Computed values

Ra$_{3}$SrCa$_{2}$Se$_{3}$Te$_{3}$ (Cm) / r2SCAN / reciprocal of the direction-averaged inverse hole effective mass: 0.494 m₀ / highest phonon frequency at q = 0 for the cell used in the calculation: 172.9 cm^-1 / ΔH$_{mix}$ relative to RaSrSeTe (R3m) and RaCaSeTe (R3m): 3.742 meV atom⁻¹